First-principles data

Task: estimate the HSE06 result for α-AlNaO2.
Answer: calculated E_gap 6.86 eV

Task: estimate the r2SCAN+rVV10 result for a v_Cd^{0} center in Cd6Te5S (space group No. 157).
Answer: vacancy-induced change in total magnetic moment 0.00 μ_B

Q: What does r2SCAN give for Sr2ZrSnO6 (space group P21/c)?
A: The G is 89 GPa and the Young's modulus of elasticity is 225 GPa.

Q: What does r2SCAN+rVV10 give for Bi4BaLi2O12 (space group No. 12)?
A: The bulk elastic modulus is 77 GPa.

Q: What does r2SCAN+U+rVV10 give for the (121) surface of ReCuO4 (space group No. 82) (remark: perhaps lowered by a distortion)?
A: The γ_surf is 0.59 J/m².

Task: estimate the r2SCAN result for B6AsP5 (space group No. 156).
Answer: E_form -0.40 eV atom⁻¹

Task: estimate the r2SCAN result for L10 GaFeNi2 (space group No. 139).
Answer: density 8.66 g/cm3, energy relative to competing phases 24 meV per atom, atomization energy per atom 4.43 eV atom⁻¹ and total density of states (TDOS) at EF 1.06 per eV per atom

Q: What does r2SCAN give for the (001) surface of gamma-TiAl (space group P4/mmm)?
A: The γ_surf is 2.31 J/m².

Task: estimate the r2SCAN+rVV10 result for SrDy3Si4 (space group Pmmn).
Answer: G 57 GPa and Young's modulus of elasticity 136 GPa

Task: estimate the r2SCAN result for Ti3AgS6 (space group No. 162).
Answer: bulk elastic modulus 54 GPa

Q: What does derived from HSE06, and from the study of self-trapping (r2SCAN+rVV10, with the carrier's self-interaction removed), with any spin-orbit correction give for K4SiSeS3 (space group P-43n)?
A: The calculated band gap (including any spin-orbit correction) minus the self-trapped hole level depth is 2.70 eV.

Q: What does r2SCAN+rVV10 give for Ga2Zn3Sr6Ge2Se16 (space group No. 199)?
A: The magnetization M is 0.00 μB/atom.

Q: What does r2SCAN+D4 give for Ir2AlGaTe8 (space group No. 8)?
A: The magnetization M is 0.00 μB/atom.

Task: estimate the r2SCAN+rVV10 result for zinc-blende AgI (face: (0 0 1)).
Answer: γ_(001) for the most stable termination 0.20 J/m²

Task: estimate the r2SCAN result for BeSiAs2 (space group No. 26).
Answer: atomic volume 18.9 Å3/atom

Q: What does r2SCAN give for Hf5Sc2La3N10 (space group No. 12) (no spin)?
A: The atomic volume is 13.3 Å3/atom.